[GGA-PBEsol] IrCu (P4/nmm), (001) surface, 14.0 Å film: E_vac − EF = 5.76 eV
[r2SCAN+SOC] Mo5Ta2 (0001) (R-3m), film 19.3 angstroms in thickness: E_vac − EF = 3.93 eV
[vdW-DF3-opt1] CHf2N2Nb (100) (I4mm), film 9.5 angstroms in thickness: E_vac − EF = 3.74 eV
[r2SCAN meta-GGA] BrISc (P2_1/m), free-standing 2D crystal, 2 monolayers: E_vac − EF = 3.27 eV